Relaxed structures from a DFT study of these cases:
- the F-O pair (F off-centre on a vacant Ni site and O off-centre on a vacant Ni site) in NiAl (Pm-3m); CsCl type structure, 108-site supercell
- F off-centre on a vacant Ni site in NiAl (Pm-3m); CsCl type structure, 108-site supercell
- O off-centre on a vacant Ni site in NiAl (Pm-3m); CsCl type structure, 108-site supercell

They can include metastable forms, forms that only their symmetry keeps from distorting, and reference structures, such as a clean host or a free molecule. Many lattices were held, and may come from another functional. Learned potentials proposed many of the starting structures, and made any amorphous part.

A supercell with F in place of Al (53 Al, 1 F and 54 Ni atoms), relaxed in r2SCAN:
108
Lattice="8.5863 0 8.5863 0 8.5863 8.5863 -8.5863 0 8.5863" pbc="T T T"
Ni -2.863 0.001 2.864
Ni 0 0.001 2.862
Ni 0 2.861 2.862
Al -1.431 1.431 4.293
Al 1.432 1.431 4.294
Ni -0.002 0.001 5.726
Ni -0.002 2.861 5.726
Ni 0 5.724 5.725
F -4.293 1.431 7.155
Al -1.44 1.431 7.155
Al 1.435 1.431 7.155
Al 4.293 1.431 7.155
Al -1.431 4.293 7.155
Al 1.432 4.293 7.155
Ni -8.584 0.001 8.585
Ni -0.002 0.001 8.585
Ni -2.826 2.898 8.622
Ni -0.002 2.861 8.585
Ni 2.857 2.868 8.592
Ni -2.863 5.722 8.585
Ni 0 5.724 8.585
Al -7.155 1.431 10.017
Al -4.293 1.431 10.009
Al -1.431 1.431 10.017
Al 1.432 1.431 10.017
Al 4.293 1.431 10.013
Al 7.155 1.431 10.017
Al -4.293 4.293 10.017
Al -1.43 4.294 10.019
Al 1.429 4.295 10.02
Al 4.293 4.293 10.017
Al -1.429 7.153 10.02
Al 1.43 7.154 10.019
Ni -5.723 0.001 11.446
Ni -2.863 0.001 11.446
Ni 0 0.001 11.448
Ni -5.723 2.861 11.446
Ni -2.863 2.861 11.446
Ni 0 2.861 11.448
Ni -5.723 5.724 11.448
Ni -2.863 5.724 11.448
Ni 0 5.724 11.448
Ni 2.863 5.724 11.448
Ni 5.723 5.724 11.448
Ni 2.863 0.001 11.451
Ni 2.863 2.861 11.451
Ni 5.723 2.861 11.451
Al -4.293 1.431 12.884
Al -1.432 1.431 12.88
Al 1.431 1.431 12.88
Al 4.293 1.431 12.888
Al -7.158 4.295 12.877
Al -4.293 4.293 12.88
Al -1.429 4.295 12.877
Al 1.43 4.294 12.878
Al 4.293 4.293 12.88
Al 7.157 4.294 12.878
Al -4.293 7.155 12.88
Al -1.43 7.154 12.878
Al 1.429 7.153 12.877
Al 4.293 7.156 12.88
Ni 0.002 0.001 14.312
Ni -5.73 2.868 14.305
Ni -2.857 2.868 14.305
Ni 0.002 2.861 14.312
Ni 2.826 2.898 14.275
Ni 5.76 2.898 14.275
Ni -5.723 5.726 14.312
Ni -2.863 5.726 14.312
Ni 0 5.724 14.312
Ni 2.863 5.722 14.312
Ni 5.723 5.722 14.312
Ni -2.826 8.551 14.275
Ni 2.857 8.581 14.305
Al -1.435 1.431 15.742
Al 1.44 1.431 15.742
Al -4.293 4.289 15.742
Al -1.432 4.293 15.742
Al 1.431 4.293 15.742
Al 4.293 4.285 15.742
Al -7.155 7.155 15.742
Al -4.293 7.164 15.742
Al -1.431 7.155 15.742
Al 1.432 7.156 15.742
Al 4.293 7.16 15.742
Al 7.155 7.156 15.742
Ni -2.857 2.868 17.178
Ni 0.002 2.861 17.171
Ni 2.826 2.898 17.208
Ni -5.723 5.726 17.171
Ni -2.863 5.726 17.171
Ni 0 5.724 17.172
Ni 2.863 5.722 17.171
Ni -5.76 8.551 17.208
Ni -2.826 8.551 17.208
Ni 2.857 8.581 17.178
Ni 5.73 8.581 17.178
Al -1.429 4.295 18.606
Al 1.43 4.294 18.605
Al -4.293 7.155 18.604
Al -1.43 7.154 18.605
Al 1.429 7.153 18.606
Al 4.293 7.156 18.603
Ni 0 5.724 20.035
Al -1.429 7.153 21.464
Al 1.43 7.154 21.465
Ni -2.857 8.581 22.891
Ni 2.826 8.551 22.861

A supercell with F in place of Al (53 Al, 1 F and 54 Ni atoms), relaxed in r2SCAN:
108
Lattice="8.5863 0 8.5863 0 8.5863 8.5863 -8.5863 0 8.5863" pbc="T T T"
Ni 0 2.86 2.862
Al -1.406 1.409 4.268
Al 1.435 1.422 4.297
Ni -2.856 0.023 5.718
Ni 0.015 2.858 5.719
Al -1.43 1.432 7.155
Al 1.44 1.428 7.155
Al 4.293 1.43 7.155
F -4.293 2.538 7.155
Al -1.408 4.285 7.155
Al 1.44 4.293 7.155
Ni -5.73 0.023 8.592
Ni -2.856 0.023 8.592
Ni 0.015 2.858 8.592
Ni 2.855 2.864 8.594
Ni -2.863 5.683 8.585
Ni 0.013 5.732 8.581
Ni -2.716 2.875 8.733
Al -7.18 1.409 10.042
Al -4.293 1.432 10.018
Al -1.406 1.409 10.042
Al 1.435 1.422 10.014
Al 4.293 1.428 10.009
Al 7.152 1.422 10.014
Al -4.293 4.285 10.04
Al -1.402 4.312 10.047
Al 1.434 4.302 10.015
Al 4.293 4.293 10.009
Al -1.436 7.15 10.013
Al 1.442 7.163 10.006
Ni 0 2.86 11.448
Ni 2.857 2.858 11.433
Ni 5.73 2.858 11.433
Ni 2.868 5.732 11.436
Ni 0 5.751 11.448
Ni 0 8.564 11.448
Ni -5.73 2.858 11.463
Ni -2.857 2.858 11.463
Ni -5.719 5.732 11.461
Ni -2.868 5.732 11.461
Ni 2.869 8.579 11.456
Al -4.293 1.428 12.888
Al -1.435 1.422 12.883
Al 1.406 1.409 12.855
Al 4.293 1.432 12.878
Al -7.152 4.302 12.882
Al -4.293 4.293 12.888
Al -1.434 4.302 12.882
Al 1.402 4.312 12.85
Al 4.293 4.285 12.857
Al 7.185 4.312 12.85
Al 1.436 7.15 12.884
Al 4.293 7.142 12.886
Al -4.293 7.171 12.892
Al -1.442 7.163 12.891
Ni 2.716 2.875 14.164
Ni 5.871 2.875 14.164
Ni 2.856 0.023 14.305
Ni -5.732 2.864 14.303
Ni -2.855 2.864 14.303
Ni -0.015 2.858 14.305
Ni -8.573 5.732 14.316
Ni -5.713 5.736 14.321
Ni -2.873 5.736 14.321
Ni -0.013 5.732 14.316
Ni 2.863 5.683 14.312
Ni 5.723 5.683 14.312
Ni 0.008 8.579 14.317
Ni 2.865 8.57 14.313
Ni 5.722 8.57 14.313
Al -1.44 1.428 15.742
Al 1.43 1.432 15.742
Al -4.293 4.291 15.742
Al -1.44 4.293 15.742
Al 1.408 4.285 15.742
Al 4.293 4.335 15.742
Al 1.438 7.142 15.742
Al 7.149 7.142 15.742
Al -7.143 7.171 15.742
Al -4.293 7.221 15.742
Al -1.444 7.171 15.742
Al 4.293 7.151 15.742
Ni -2.855 2.864 17.18
Ni -0.015 2.858 17.178
Ni -5.713 5.736 17.162
Ni -2.873 5.736 17.162
Ni -0.013 5.732 17.167
Ni 2.863 5.683 17.172
Ni 0.008 8.579 17.166
Ni 2.865 8.57 17.17
Ni 5.722 8.57 17.17
Ni 8.578 8.579 17.166
Ni 2.716 2.875 17.319
Al -1.434 4.302 18.601
Al 1.402 4.312 18.633
Al 1.436 7.15 18.599
Al 4.293 7.142 18.597
Al -4.293 7.171 18.591
Al -1.442 7.163 18.593
Ni -2.868 5.732 20.022
Ni 0 5.751 20.035
Ni -2.869 8.579 20.043
Ni 0 8.564 20.035
Ni 2.869 8.579 20.027
Ni 5.718 8.579 20.027
Al -1.436 7.15 21.47
Al 1.442 7.163 21.477
Ni -0.008 8.579 22.903

A supercell with F in place of Ni (54 Al, 1 F and 53 Ni atoms), relaxed in r2SCAN:
108
Lattice="8.5863 0 8.5863 0 8.5863 8.5863 -8.5863 0 8.5863" pbc="T T T"
Ni -2.897 0 2.897
Ni -0.003 0 2.859
Al -1.419 1.44 4.284
Al 1.434 1.428 4.296
F -5.724 0 5.724
Ni -2.765 0 5.724
Ni -0.01 0 5.724
Ni 2.862 0 5.724
Ni -2.897 2.827 5.724
Ni -0.003 2.865 5.724
Al -1.431 4.293 7.144
Al -4.298 1.427 7.151
Al -1.419 1.44 7.164
Al 1.434 1.428 7.152
Al 4.29 1.428 7.152
Al 1.422 4.282 7.164
Ni -8.552 0 8.552
Ni -2.897 0 8.552
Ni -0.003 0 8.589
Ni 2.862 0 8.596
Ni 5.727 0 8.589
Ni -5.724 2.827 8.552
Ni -2.853 2.872 8.596
Ni -0.001 2.863 8.587
Ni 2.862 2.865 8.589
Ni 5.725 2.863 8.587
Ni -2.861 5.724 8.587
Ni -0.009 5.715 8.596
Ni -5.724 0 8.684
Al -7.164 1.44 10.029
Al -4.284 1.44 10.029
Al -1.431 1.42 10.017
Al 1.422 1.44 10.006
Al 4.302 1.44 10.006
Al 7.155 1.42 10.017
Al -4.304 4.293 10.017
Al -1.431 4.293 10.017
Al 1.442 4.293 10.017
Al 4.282 4.293 10.017
Al 1.422 7.146 10.029
Al -1.431 7.166 10.017
Ni -5.724 0 11.439
Ni -2.859 0 11.446
Ni 2.862 0 11.351
Ni -5.724 2.865 11.446
Ni -2.861 2.863 11.448
Ni -0.009 2.872 11.439
Ni 5.734 2.872 11.439
Ni 8.586 2.863 11.448
Ni -2.853 5.715 11.439
Ni -0.001 5.724 11.448
Ni 2.862 5.721 11.446
Ni 5.725 5.724 11.448
Ni 0.035 0 11.483
Ni 2.862 2.827 11.483
Ni -5.724 5.759 11.483
Al -4.296 1.428 12.882
Al -1.443 1.44 12.87
Al 1.436 1.427 12.884
Al 4.289 1.427 12.884
Al -7.164 4.282 12.87
Al -4.284 4.282 12.87
Al -1.431 4.293 12.891
Al 1.422 4.305 12.87
Al 4.302 4.305 12.87
Al 7.155 4.293 12.891
Al -1.419 7.146 12.87
Al -4.298 7.16 12.884
Al 1.434 7.158 12.882
Al 4.29 7.158 12.882
Ni -2.852 0 14.311
Ni -0.097 0 14.311
Ni 0.035 2.827 14.311
Ni -5.724 2.872 14.311
Ni -2.859 2.865 14.311
Ni 2.862 2.959 14.311
Ni -5.724 5.627 14.311
Ni -0.003 5.721 14.311
Ni 2.862 5.714 14.311
Ni 5.727 5.721 14.311
Ni -8.552 5.759 14.311
Ni -2.897 5.759 14.311
Al 1.436 1.427 15.737
Al -1.431 4.293 15.73
Al -7.151 7.16 15.737
Al -4.298 7.16 15.737
Al 1.434 7.158 15.739
Al 4.29 7.158 15.739
Al -1.443 1.44 15.751
Al -4.284 4.282 15.751
Al 1.422 4.305 15.751
Al 4.302 4.305 15.751
Al -1.419 7.146 15.751
Al 7.144 7.146 15.751
Ni -5.724 5.759 17.138
Ni -0.009 2.872 17.182
Ni -2.853 5.715 17.182
Ni -0.001 5.724 17.173
Ni 2.862 5.721 17.175
Al -1.431 4.293 18.604
Al 1.442 4.293 18.604
Al -4.284 7.146 18.615
Al 1.422 7.146 18.592
Al 4.302 7.146 18.592
Al -1.431 7.166 18.604
Ni -0.009 5.715 20.025
Al -1.443 7.146 21.457
Al 1.436 7.16 21.47

A supercell with interstitial F (54 Al, 1 F and 54 Ni atoms), relaxed in r2SCAN:
109
Lattice="8.5863 0 8.5863 0 8.5863 8.5863 -8.5863 0 8.5863" pbc="T T T"
Ni 2.844 0 2.843
Ni -2.862 0 2.924
Ni 0.018 0 2.881
Al -1.425 1.437 4.31
Al 1.433 1.43 4.296
Ni -2.862 0 5.695
Ni 0.013 0 5.733
Ni 2.875 0 5.742
Ni 0.003 2.865 5.722
F 5.724 0 7.155
Al -4.288 1.425 7.155
Al -1.437 1.425 7.155
Al 1.419 1.435 7.155
Al 4.208 1.516 7.155
Al -1.427 4.281 7.155
Al 1.431 4.293 7.155
Ni -5.738 0 8.578
Ni -2.862 0 8.615
Ni 0.013 0 8.578
Ni 2.875 0 8.569
Ni -2.862 2.875 8.578
Ni 0.003 2.865 8.588
Ni 2.839 2.885 8.602
Ni 0.023 5.701 8.602
Ni 2.859 5.721 8.588
Ni 5.724 0 9.073
Al -7.157 1.43 10.015
Al -4.299 1.437 10.001
Al -1.425 1.437 10.001
Al 1.433 1.43 10.015
Al -4.292 4.295 10.015
Al -1.432 4.295 10.015
Al 1.431 4.293 10.02
Al 4.295 4.292 10.015
Al 1.43 7.157 10.015
Al 4.245 1.479 10.07
Al 7.203 1.479 10.07
Al -1.383 7.107 10.07
Ni -2.862 0 11.387
Ni 0.018 0 11.429
Ni -5.737 2.874 11.429
Ni -2.862 2.88 11.429
Ni 0.012 2.874 11.429
Ni 2.85 5.712 11.429
Ni 5.724 5.706 11.429
Ni 2.844 0 11.468
Ni -8.574 2.874 11.468
Ni 2.85 2.874 11.468
Ni 5.724 2.88 11.468
Ni -5.737 5.712 11.468
Ni -2.862 5.706 11.468
Ni 0.012 5.712 11.468
Al -4.341 1.479 12.827
Al -1.383 1.479 12.827
Al 4.245 7.107 12.827
Al 1.43 1.43 12.882
Al 4.287 1.437 12.896
Al -7.155 4.293 12.877
Al -4.292 4.292 12.882
Al -1.432 4.292 12.882
Al 1.431 4.293 12.877
Al 4.295 4.295 12.882
Al 7.154 4.295 12.882
Al -4.299 7.149 12.896
Al -1.425 7.149 12.896
Al 1.433 7.157 12.882
Ni -2.862 0 13.824
Ni -0.013 0 14.328
Ni 2.849 0 14.319
Ni -2.862 2.849 14.328
Ni -5.747 2.885 14.294
Ni 0.023 2.885 14.294
Ni 2.859 2.865 14.309
Ni 5.724 2.875 14.319
Ni -8.564 5.701 14.294
Ni -5.727 5.721 14.309
Ni -2.862 5.711 14.319
Ni 0.003 5.721 14.309
Ni 2.839 5.701 14.294
Ni 5.724 5.738 14.328
Al 1.443 1.435 15.742
Al -1.346 1.516 15.742
Al -4.298 4.305 15.742
Al -1.427 4.305 15.742
Al 1.431 4.293 15.742
Al 4.289 4.281 15.742
Al 4.208 7.071 15.742
Al 7.24 7.071 15.742
Al -7.143 7.151 15.742
Al -4.288 7.161 15.742
Al -1.437 7.161 15.742
Al 1.419 7.151 15.742
Ni -0.013 0 17.155
Ni -2.862 2.849 17.155
Ni 0.023 2.885 17.189
Ni 2.859 2.865 17.175
Ni -2.862 5.711 17.164
Ni 0.003 5.721 17.175
Ni 2.839 5.701 17.189
Ni 5.724 5.738 17.155
Al -1.432 4.292 18.601
Al 1.431 4.293 18.607
Al -4.299 7.149 18.587
Al -1.425 7.149 18.587
Al 1.433 7.157 18.601
Al 4.245 7.107 18.656
Ni 0.012 5.712 20.015
Al -1.383 7.107 21.413
Al 1.43 7.157 21.468

A supercell with F in place of Ni and O in place of Ni (54 Al, 1 F, 52 Ni and 1 O atoms), relaxed in r2SCAN:
108
Lattice="8.5863 0 8.5863 0 8.5863 8.5863 -8.5863 0 8.5863" pbc="T T T"
Ni -0.017 0 2.865
Al -1.438 1.409 4.313
Al 1.431 1.431 4.289
O -4.196 0 5.7
Ni 0.017 0 5.735
Ni 2.857 0 5.736
Ni 5.694 0 5.737
Ni -0.014 2.855 5.722
Al -4.288 1.355 7.067
Al -1.456 1.407 7.124
Al 1.433 1.435 7.155
Al 4.292 1.437 7.151
Al -1.419 4.293 7.158
Al 1.422 4.279 7.164
Ni -2.877 2.82 8.546
Ni -5.722 0 8.624
Ni -2.884 0 8.632
Ni -0.02 0 8.565
Ni 2.868 0 8.569
Ni 5.728 0 8.605
Ni -5.698 2.838 8.556
Ni -0.001 2.85 8.587
Ni 2.87 2.866 8.587
Ni -2.868 5.697 8.595
Ni -0.012 5.687 8.618
Al -7.164 1.442 10.031
Al -4.298 1.436 10.026
Al -1.434 1.429 10.012
Al 1.434 1.427 10.004
Al 7.169 1.442 10.012
Al 4.319 1.456 9.986
Al -4.29 4.286 10.025
Al -1.448 4.275 10.018
Al 1.45 4.279 10.027
Al 4.296 4.3 10.025
Al -1.417 7.145 10.012
Al 1.422 7.145 10.031
Ni 2.951 0 11.281
Ni -5.732 0 11.426
Ni -2.866 0 11.428
Ni 0.014 0 11.434
Ni 5.729 0 11.372
Ni -0.021 2.858 11.431
Ni -2.864 2.849 11.454
Ni 2.904 2.801 11.499
Ni -5.719 2.866 11.451
Ni 5.739 2.851 11.478
Ni -2.848 5.736 11.478
Ni -0.004 5.711 11.451
Ni 2.867 5.721 11.451
Ni -5.682 5.785 11.499
Al 1.42 1.476 12.846
Al -4.298 1.424 12.883
Al -1.437 1.419 12.882
Al 4.357 1.369 12.937
Al -7.161 4.288 12.874
Al -4.288 4.277 12.872
Al -1.416 4.274 12.882
Al 1.425 4.299 12.874
Al 4.299 4.31 12.872
Al 7.17 4.313 12.882
Al -4.23 7.217 12.937
Al -1.438 7.178 12.899
Al 1.431 7.155 12.875
Al 4.288 7.163 12.883
F 2.036 0 13.809
Ni 0.039 2.816 14.32
Ni -5.734 2.876 14.308
Ni -2.859 2.879 14.308
Ni 2.876 2.941 14.315
Ni 5.723 2.927 14.308
Ni -5.71 5.645 14.315
Ni -2.863 5.66 14.308
Ni -0.014 5.732 14.308
Ni 2.852 5.71 14.308
Ni 5.727 5.708 14.308
Ni -8.548 5.77 14.32
Ni -0.224 0 14.438
Al -4.289 4.28 15.746
Al -1.419 4.294 15.745
Al 4.298 4.307 15.746
Al 4.292 7.149 15.738
Al -4.288 7.231 15.653
Al -1.456 7.18 15.71
Al 1.433 7.151 15.741
Al -1.468 1.467 15.778
Al 1.42 1.466 15.795
Al 1.422 4.307 15.75
Al -7.167 7.121 15.795
Al 7.119 7.12 15.778
Ni 0.018 0 17.147
Ni -5.698 5.748 17.142
Ni -2.877 5.766 17.133
Ni -2.868 2.889 17.181
Ni -0.012 2.899 17.205
Ni -0.001 5.736 17.173
Ni 2.87 5.721 17.174
Al -1.448 4.311 18.605
Al 1.45 4.307 18.613
Al 4.319 7.13 18.572
Al -4.298 7.15 18.613
Al -1.434 7.157 18.599
Al 1.434 7.159 18.591
Ni -0.004 2.875 20.038
Ni -2.864 5.737 20.04
Ni -0.021 5.728 20.017
Al 1.42 7.111 21.432
Al -1.437 7.167 21.468

A supercell with F in place of Ni and O in place of Ni (54 Al, 1 F, 52 Ni and 1 O atoms), relaxed in r2SCAN:
108
Lattice="8.5863 0 8.5863 0 8.5863 8.5863 -8.5863 0 8.5863" pbc="T T T"
Ni -0.027 0 2.867
Ni -0.017 2.857 2.878
Al -1.466 1.392 4.331
Al 1.465 1.456 4.265
O -1.66 0 5.717
Ni 0.308 0 5.731
Ni 2.876 0 5.74
Ni 5.671 0 5.731
Ni -0.021 2.857 5.723
Al -4.314 1.418 7.134
Al -1.48 1.388 7.108
Al 4.297 1.444 7.157
Al 1.467 1.462 7.181
Al -1.422 4.295 7.15
Al 1.421 4.287 7.16
Ni -5.72 0 8.6
Ni -2.895 0 8.629
Ni -0.024 0 8.568
Ni 2.886 0 8.586
Ni 5.724 0 8.614
Ni -2.858 2.832 8.56
Ni -0.015 2.841 8.572
Ni 2.868 2.878 8.596
Ni -2.858 5.7 8.594
Ni -0.017 5.7 8.614
Ni 2.856 5.727 8.582
Al -7.165 1.434 10.027
Al -4.3 1.447 10.022
Al -1.429 1.421 10.017
Al 1.429 1.424 10.009
Al 7.16 1.43 10.016
Al 4.311 1.471 9.99
Al -4.289 4.287 10.023
Al -1.436 4.276 10.018
Al 1.428 4.284 10.024
Al 4.297 4.299 10.023
Al -1.426 7.156 10.016
Al 1.421 7.152 10.027
Ni 2.95 0 11.29
Ni -5.713 0 11.412
Ni -2.863 0 11.42
Ni 5.688 0 11.397
Ni -5.72 2.871 11.44
Ni -2.857 2.854 11.446
Ni -0.013 2.859 11.438
Ni 2.866 5.715 11.44
Ni 0.022 0 11.464
Ni 2.856 2.829 11.472
Ni 5.754 2.866 11.463
Ni -2.832 5.72 11.463
Ni -0.017 5.729 11.464
Al -4.295 1.431 12.877
Al -1.446 1.423 12.881
Al 1.429 1.447 12.873
Al 4.325 1.45 12.868
Al -7.162 4.291 12.879
Al -4.292 4.278 12.857
Al -1.419 4.276 12.888
Al 1.425 4.295 12.879
Al 4.295 4.308 12.857
Al 7.167 4.311 12.888
Al -4.261 7.137 12.868
Al 1.465 7.13 12.852
Al -1.466 7.194 12.918
Al 4.292 7.156 12.877
F 2.251 0 13.813
Ni 0.033 2.817 14.317
Ni -5.715 2.895 14.308
Ni -2.861 2.888 14.309
Ni 2.883 2.921 14.315
Ni 5.701 2.919 14.309
Ni -5.703 5.665 14.315
Ni -2.885 5.668 14.309
Ni -0.021 5.729 14.31
Ni 2.871 5.692 14.308
Ni 5.725 5.698 14.309
Ni -0.196 0 14.397
Al -1.422 4.292 15.736
Al 1.421 4.299 15.746
Al 4.297 7.143 15.743
Al -4.314 7.169 15.72
Al -1.48 7.198 15.695
Al -1.468 1.455 15.766
Al 1.42 1.455 15.782
Al -4.292 4.284 15.761
Al 4.294 4.302 15.761
Al -7.166 7.132 15.782
Al 1.467 7.124 15.768
Al 7.118 7.132 15.766
Ni 0.01 0 17.148
Ni -2.858 5.755 17.146
Ni -2.858 2.886 17.18
Ni -0.017 2.886 17.2
Ni 2.856 2.859 17.169
Ni -0.015 5.746 17.159
Ni 2.868 5.708 17.183
Al -1.436 4.311 18.604
Al 1.428 4.302 18.611
Al -4.3 7.14 18.608
Al 4.311 7.115 18.576
Al -1.429 7.166 18.603
Al 1.429 7.162 18.595
Ni -2.857 5.732 20.032
Ni -0.013 5.728 20.024
Ni 2.856 5.757 20.058
Al 1.429 7.14 21.459
Al -1.446 7.163 21.468
Ni 0.033 5.77 22.903

A supercell with F in place of Ni and O in place of Ni (54 Al, 1 F, 52 Ni and 1 O atoms), relaxed in r2SCAN:
108
Lattice="8.5863 0 8.5863 0 8.5863 8.5863 -8.5863 0 8.5863" pbc="T T T"
Ni -2.859 0 2.858
Ni -0.021 0 2.854
Al -1.413 1.438 4.287
Al 1.429 1.421 4.291
Ni -2.832 0 5.722
Ni -0.017 0 5.748
Ni 2.871 0 5.744
Ni 5.693 0 5.736
Ni -2.872 2.855 5.731
Ni 0.004 2.87 5.725
Al -4.325 1.403 7.124
Al 1.436 1.433 7.148
Al -1.419 4.283 7.149
Al -1.435 1.443 7.152
Al 4.282 1.439 7.159
Al 1.415 4.286 7.162
Ni -0.004 0 8.528
Ni -5.738 0 8.61
Ni -2.874 0 8.571
Ni 2.847 0 8.597
Ni 5.741 0 8.57
Ni -2.871 2.846 8.581
Ni 0.007 2.823 8.619
Ni 2.847 2.859 8.6
Ni -2.854 5.685 8.583
Ni -0.005 5.695 8.61
Al -7.165 1.433 10.032
Al -4.299 1.438 10.013
Al -1.425 1.397 10.034
Al 7.166 1.436 10.02
Al 4.357 1.493 9.962
Al -4.298 4.277 10.021
Al -1.44 4.274 10.003
Al 1.448 4.291 10.018
Al 4.288 4.309 10.021
Al -1.42 7.15 10.02
Al 1.421 7.153 10.032
Al 1.393 1.377 10.068
Ni 3.205 0 11.268
Ni -5.702 0 11.424
Ni -2.89 0 11.444
Ni -5.729 2.874 11.449
Ni -0.013 2.932 11.436
Ni 5.76 2.903 11.441
Ni -2.827 5.683 11.441
Ni 0.002 5.692 11.448
Ni 2.858 5.713 11.449
Ni -2.844 2.838 11.452
Ni 2.855 2.828 11.475
O 1.211 0 11.569
Al 1.39 1.434 12.833
Al -4.308 1.432 12.884
Al -1.439 1.405 12.868
Al 4.349 1.46 12.878
Al -7.155 4.281 12.88
Al -4.284 4.28 12.869
Al -1.431 4.285 12.904
Al 1.431 4.305 12.88
Al 4.303 4.306 12.869
Al 7.156 4.302 12.904
Al -4.238 7.127 12.878
Al -1.413 7.149 12.874
Al 1.429 7.165 12.877
Al 4.278 7.154 12.884
F 2.231 0 13.727
Ni 0.031 2.779 14.285
Ni -5.731 2.879 14.31
Ni -2.873 2.867 14.313
Ni 2.865 2.928 14.306
Ni -5.722 5.658 14.306
Ni -2.872 5.731 14.317
Ni 0.004 5.716 14.311
Ni 2.855 5.707 14.31
Ni 5.713 5.719 14.313
Ni -0.225 0 14.476
Al -1.419 4.304 15.735
Al 1.415 4.3 15.749
Al -1.435 7.144 15.739
Al 4.282 7.147 15.745
Al -4.325 7.183 15.71
Al 1.436 7.153 15.735
Al 1.42 1.443 15.775
Al -1.472 1.482 15.78
Al -4.295 4.291 15.751
Al 4.292 4.295 15.751
Al -7.167 7.144 15.775
Al 7.114 7.104 15.78
Ni 0.001 0 17.15
Ni 2.859 2.846 17.155
Ni -2.854 2.901 17.17
Ni -0.005 2.891 17.196
Ni -5.727 5.74 17.155
Ni -2.871 5.74 17.167
Ni 2.847 5.728 17.187
Ni 0.007 5.764 17.206
Al 4.357 7.093 18.548
Al -1.44 4.312 18.589
Al 1.448 4.296 18.604
Al -4.299 7.149 18.599
Al -1.425 7.19 18.62
Al 1.393 7.21 18.654
Ni 0.002 2.894 20.034
Ni -2.844 5.748 20.038
Ni -0.013 5.654 20.022
Ni 2.855 5.759 20.061
Al 1.39 7.153 21.419
Al -1.439 7.182 21.454
Ni 0.031 5.807 22.871

A supercell with F in place of Ni and O in place of Ni (54 Al, 1 F, 52 Ni and 1 O atoms), relaxed in r2SCAN:
108
Lattice="8.5863 0 8.5863 0 8.5863 8.5863 -8.5863 0 8.5863" pbc="T T T"
Ni -0.002 0.033 2.824
Ni -0.004 2.87 2.94
Al -1.431 1.426 4.29
Al 1.436 1.422 4.306
Ni -0.004 2.866 5.707
Al -4.313 1.372 7.089
Al 4.283 1.435 7.148
Al -1.429 1.433 7.157
Al 1.426 1.435 7.155
Al -1.424 4.288 7.154
Al 1.416 4.273 7.172
Ni -5.759 0.006 8.626
Ni 5.742 0.013 8.589
Ni -5.433 2.843 8.562
Ni -2.875 2.848 8.584
Ni -0.024 2.849 8.592
Ni 2.889 2.869 8.589
Ni -2.854 5.721 8.595
Ni -0.009 5.718 8.619
Ni 0.013 8.515 8.567
Al -1.432 1.417 10.018
Al 1.426 1.437 10
Al 7.163 1.449 10.003
Al -7.199 1.48 9.998
Al 4.315 1.454 9.997
Al -4.279 4.311 10.048
Al -1.431 4.272 10.02
Al 1.437 4.277 10.021
Al 4.287 4.301 10.025
Al 1.429 7.137 10.037
Al -1.435 7.156 10.032
Al -4.27 1.405 10.05
Ni 2.916 0.004 11.283
Ni -5.738 0.006 11.422
Ni -5.75 2.869 11.448
Ni 5.768 2.888 11.428
Ni -2.837 5.708 11.445
Ni 2.86 5.718 11.448
Ni 5.696 0.001 11.454
Ni 2.868 2.824 11.484
Ni -2.855 2.851 11.468
Ni -0.004 2.858 11.466
Ni -0.001 5.717 11.453
Al -4.302 1.43 12.884
Al -1.443 1.416 12.874
Al 1.455 1.434 12.877
Al 4.325 1.451 12.86
Al -7.158 4.295 12.882
Al -4.286 4.282 12.874
Al -1.432 4.295 12.888
Al 1.434 4.306 12.867
Al 4.303 4.303 12.869
Al 7.155 4.314 12.898
Al -4.273 7.145 12.87
Al -1.416 7.15 12.871
Al 1.424 7.16 12.88
Al 4.281 7.156 12.879
F 2.243 0.015 13.88
Ni 0.03 2.827 14.24
Ni 5.715 2.85 14.304
Ni -5.73 2.879 14.302
Ni -2.847 2.866 14.318
Ni 2.852 2.951 14.329
Ni -5.729 5.649 14.318
Ni -2.888 5.739 14.308
Ni 0.002 5.694 14.336
Ni 2.849 5.709 14.319
Ni 5.734 5.727 14.308
Ni -2.841 8.584 14.297
Ni -0.024 8.582 14.305
Ni 2.87 8.585 14.322
Ni 5.694 8.585 14.318
Ni -0.2 0.021 14.415
Al -4.29 4.291 15.744
Al -1.425 4.286 15.749
Al 4.328 4.332 15.723
Al -4.319 7.162 15.721
Al -1.441 7.158 15.728
Al 1.435 7.17 15.73
Al 4.292 7.152 15.744
Al -1.454 1.477 15.783
Al 1.373 1.513 15.833
Al 1.383 4.271 15.79
Al -7.152 7.125 15.775
Al 7.124 7.122 15.761
Ni -2.886 8.573 17.146
Ni -2.877 2.878 17.168
O 1.162 2.885 17.202
Ni -5.723 5.733 17.161
Ni -2.849 5.722 17.169
Ni 2.839 5.719 17.176
Ni -0.003 5.81 17.169
Ni -0.005 8.57 17.171
Ni 2.87 8.583 17.159
Al -1.421 4.284 18.573
Al 1.397 4.264 18.571
Al -4.294 7.149 18.603
Al 4.315 7.137 18.579
Al -1.442 7.173 18.61
Al 1.433 7.163 18.597
Ni -2.863 5.732 20.035
Ni -0.012 5.69 19.988
Ni -2.861 8.579 20.039
Ni 2.862 5.758 20.057
Ni 0.038 8.582 20.064
Al 1.436 7.142 21.46
Al -1.428 7.156 21.464
Ni 0.04 5.774 22.903
